HSE06 hybrid DFT gives interstitial O next to interstitial O in cubic Y2O3 [Ia-3] (in its lowest form at each charge) (remark: the supercell may bias an open shell's anisotropy; not checked against measurements) a transition level above the valence band top at a hydrostatic volume change of -1.5% (+1/0) of 0.847 eV, a transition level above the valence band top at a hydrostatic volume change of +1.5% (+1/0) of 0.921 eV, a transition level above the valence band top at -2% biaxial strain in the (001) plane in the most favourable orientation (+1/0) of 0.852 eV, a transition level above the valence band top at +2% biaxial strain in the (001) plane in the most favourable orientation (+1/0) of 0.914 eV, a transition level above the valence band top at -1% strain under uniaxial stress along [110] in the most favourable orientation (+1/0) of 0.869 eV and a transition level above the valence band top at +1% strain under uniaxial stress along [110] in the most favourable orientation (+1/0) of 0.892 eV.
HSE06 hybrid DFT gives an aluminum-vacancy complex in diamond (C) (ground-state structure at each charge state q) a transition level above the valence band top at a hydrostatic volume change of -1.5% (-1/-2) of 2.879 eV, a transition level above the valence band top at a hydrostatic volume change of +1.5% (-1/-2) of 2.860 eV, a transition level above the valence band top at -2% biaxial strain in the (001) plane in the most favourable orientation (-1/-2) of 2.653 eV, a transition level above the valence band top at +2% biaxial strain in the (001) plane in the most favourable orientation (-1/-2) of 2.528 eV, a transition level above the valence band top at -1% strain under uniaxial stress along [110] in the most favourable orientation (-1/-2) of 2.809 eV and a transition level above the valence band top at +1% strain under uniaxial stress along [110] in the most favourable orientation (-1/-2) of 2.754 eV.
HSE06 hybrid DFT predicts that an oxygen–indium divacancy in InGaZnO4 [P2/m, #10] (cation-ordered cell, minimum-energy defect configuration for every charge state) (remark: the supercell may bias an open shell's anisotropy; not checked against measurements) has a transition level above the valence band top at a hydrostatic volume change of -1.5% (0/-1) of 1.097 eV, a transition level above the valence band top at a hydrostatic volume change of +1.5% (0/-1) of 1.145 eV, a transition level above the valence band top at -2% biaxial strain in the (001) plane (0/-1) of 1.190 eV, a transition level above the valence band top at +2% biaxial strain in the (001) plane (0/-1) of 1.042 eV, a transition level above the valence band top at -1% strain under uniaxial stress along [100] (0/-1) of 1.136 eV and a transition level above the valence band top at +1% strain under uniaxial stress along [100] (0/-1) of 1.103 eV.
HSE06 hybrid DFT gives Al on La's site in hexagonal La2O3 [P-3m1] (in its lowest form at each charge) (remark: the supercell may bias an open shell's anisotropy; not checked against measurements) a transition level above the valence band top at a hydrostatic volume change of -1.5% (+1/0) of 0.692 eV, a transition level above the valence band top at a hydrostatic volume change of +1.5% (+1/0) of 0.698 eV, a transition level above the valence band top at -2% biaxial strain in the (001) plane (+1/0) of 0.615 eV, a transition level above the valence band top at +2% biaxial strain in the (001) plane (+1/0) of 0.663 eV, a transition level above the valence band top at -1% strain under uniaxial stress along [100] in the most favourable orientation (+1/0) of 0.677 eV and a transition level above the valence band top at +1% strain under uniaxial stress along [100] in the most favourable orientation (+1/0) of 0.721 eV.
HSE06 hybrid DFT predicts that a nitrogen-on-oxygen antisite defect in Si2N2O [Cmc21, #36] (ground-state structure at each charge state q) (remark: the supercell may bias an open shell's anisotropy; not checked against measurements) has a transition level above the valence band top at a hydrostatic volume change of -1.5% (+1/0) of 0.295 eV, a transition level above the valence band top at a hydrostatic volume change of +1.5% (+1/0) of 0.272 eV, a transition level above the valence band top at -2% biaxial strain in the (001) plane (+1/0) of 0.394 eV, a transition level above the valence band top at +2% biaxial strain in the (001) plane (+1/0) of 0.255 eV, a transition level above the valence band top at -1% strain under uniaxial stress along [100] (+1/0) of 0.321 eV and a transition level above the valence band top at +1% strain under uniaxial stress along [100] (+1/0) of 0.237 eV.
HSE06 hybrid DFT gives interstitial gold in alpha-quartz SiO2 (ground-state structure at each charge state q) (remark: a doubtful state; not checked against measurements) a transition level above the valence band top at a hydrostatic volume change of -1.5% (+1/-1) of 4.698 eV, a transition level above the valence band top at a hydrostatic volume change of +1.5% (+1/-1) of 4.611 eV, a transition level above the valence band top at -2% biaxial strain in the (001) plane (+1/-1) of 4.806 eV, a transition level above the valence band top at -1% strain under uniaxial stress along [100] in the most favourable orientation (+1/-1) of 4.699 eV and a transition level above the valence band top at +1% strain under uniaxial stress along [100] in the most favourable orientation (+1/-1) of 4.601 eV.
HSE06 hybrid DFT gives chromium at the silicon position in β-SiC (ground-state structure at each charge state q) (remark: not checked against measurements) a transition level above the valence band top at a hydrostatic volume change of -1.5% (+1/0) of 0.182 eV, a transition level above the valence band top at a hydrostatic volume change of +1.5% (+1/0) of 0.099 eV, a transition level above the valence band top at -2% biaxial strain in the (001) plane in the most favourable orientation (+1/0) of 0.171 eV, a transition level above the valence band top at -1% strain under uniaxial stress along [110] in the most favourable orientation (+1/0) of 0.101 eV and a transition level above the valence band top at +1% strain under uniaxial stress along [110] in the most favourable orientation (+1/0) of 0.086 eV.
HSE06 hybrid DFT predicts that tantalum at the aluminum position in α-Al2O3 (ground-state structure at each charge state q) (remark: the supercell may bias an open shell's anisotropy; not checked against measurements) has a transition level above the valence band top at a hydrostatic volume change of -1.5% (+1/0) of 5.561 eV, a transition level above the valence band top at a hydrostatic volume change of +1.5% (+1/0) of 5.506 eV, a transition level above the valence band top at -2% biaxial strain in the (001) plane (+1/0) of 5.529 eV, a transition level above the valence band top at +2% biaxial strain in the (001) plane (+1/0) of 5.320 eV, a transition level above the valence band top at -1% strain under uniaxial stress along [100] in the most favourable orientation (+1/0) of 5.548 eV and a transition level above the valence band top at +1% strain under uniaxial stress along [100] in the most favourable orientation (+1/0) of 5.495 eV.